Compound & Symmetry & Case & Theory & Remark & DOS near E$_F$ (about ±0.2 eV) [states/eV per atom] \\
\hline
HfTi2Si3 & Cmmm & at 12 GPa & r²SCAN & doubtful & 0.444 \\